DFT results

We ran DFT (r2SCAN) on MgTaSn (space group P4/nmm) and found that its avg. Bader vol. (Mg) is 6.5 Å³, its avg. Bader vol. (Ta) is 20.9 Å³ and its avg. Bader vol. (Sn) is 35.6 Å³.
We ran DFT (r2SCAN) on Hf₂PtGa₂ (space group P4/mbm) and found that its Hf 5d partial density of states at the Fermi level per eV per Hf atom is 0.54, its Pt 5d partial density of states at the Fermi level per eV per Pt atom is 0.14, its Ga 4s partial density of states at the Fermi level per eV per Ga atom is 0.010 and its Ga 4p partial density of states at the Fermi level per eV per Ga atom is 0.095.